Calculated properties

At the rev-vdW-DF2 level, the surface reaction Al(C2H5)2* + NiCl2* ⟶ Al(C2H5)2Cl* + NiCl* on the Al-terminated NiAl(100) slab shows a Ni–Cl distance in the transition state, breaking bond of 3.85 Å, a TS Al···Cl distance (bond formation) of 3.50 Å, a ν‡ (magnitude of the imaginary frequency, fixed slab) of 41 cm⁻¹ and a zero-point energy correction to the forward activation energy of 0.00 eV.